First-principles data

[HSE06+D3] Ca2Al2Te5 (P-3m1): computed band gap = 1.12 eV
[HSE06] H6NiPb (R-3m): computed band gap = 3.14 eV
[GW (G₀W₀@HSE06)] CaPb4Te5 (R-3m): computed band gap = 1.43 eV
[r²SCAN] Al5CoMn4 (P4/mmm), +1% biaxial strain in the (001) plane, other dimensions held: computed band gap = 0.00 eV
[HSE06] calcium zirconate (Amm2): computed band gap = 5.19 eV
[r2SCANh] Na2HF (P4/mmm): computed band gap = 4.91 eV
[B1WC] AgHg2ScSe2S2 (P1): computed band gap = 1.70 eV
[vdW-DF3-opt1] Ge6Ir7Y4 (Im-3m): computed band gap = 0.00 eV
[PBEsol0] AgNbN2 (R-3m): computed band gap = 2.24 eV
[HSEsol] LaRuAuGa2 (P4/nmm): computed band gap = 0.00 eV
[HSE06@PBE] CO6Si2 (C222): computed band gap = 7.98 eV
[DSH] Al3Ga5SSe7 (P3m1), at 0.5 GPa: computed band gap = 2.05 eV
[HSE06] CGeSi4Sn2 (Pm), at 3 GPa: computed band gap = 0.00 eV
[HSE06] Hf2N2Zr (R3m), at 5 GPa: computed band gap = 0.00 eV
[DD-PBE0] BaS5Sr4 (I4/mmm): computed band gap = 3.72 eV
[HSE06] Ag2O4SiZn (Pc), +1.6% biaxial strain in the (001) plane, other dimensions held: computed band gap = 2.24 eV
[HSE06] C4GeNb2Ti (P3m1): computed band gap = 0.00 eV
[B3PW91] Ca4F4STe (Cmmm), +1.2% uniaxial strain along [010]: computed band gap = 3.69 eV
[PBEsol] Al4BaS8Sr (C222): computed band gap = 3.72 eV
[HSE06] AsNiV (Pnma): computed band gap = 0.00 eV
[r²SCAN] ZnGa2SiO6 (P-6m2), at 2 GPa: computed band gap = 0.00 eV
[PBEsol] Nb2Co2SiGe (P-4m2), +2.4% uniaxial strain along [001]: computed band gap = 0.89 eV
[GW (G₀W₀@r2SCAN)] Cs2Hg2Se3 (C2/m): computed band gap = 1.28 eV
[HISS] Co2Rh4Ni5 (P-1): computed band gap = 0.00 eV